First-principles data

Q: What does HSE06 give for the (110) surface of Co2NiCu2 (I4mm) (6.9 Å film)?
A: The work function is 4.33 eV.

Q: What does HSE06 give for Ge substituting for Al (site 2 of 3) in In3Al3P5Sb (P3m1) (1 in 12) (remark: doubtful: it includes the strain energy of another functional's geometry)?
A: The substitutional energy is 1.98 eV.

Q: What does HSE06 give for the (110) Zn2SrCs2S4 surface (C2/m) (11.8-Å-thick slab)?
A: The ionisation energy is 5.54 eV.

Q: What does PBEsol give for a neutral hydrogen vacancy (V_H) (10-fold site) in a sheet of LuH2Br (32-atom cell, chemical potentials of the pure elements)?
A: The energy of formation is 1.15 eV.